When CsRbGeBr4 (space group I4mm) (-2% biaxial strain in the (110) plane) is calculated with r2SCAN+D3(BJ)-ATM, the lowest ω_opt(Γ) (< 0 if imaginary) is -35.37 cm⁻¹. When V5Ni (space group No. 10) is calculated with DFT-HSE06, the calculated band gap is 0.0 eV.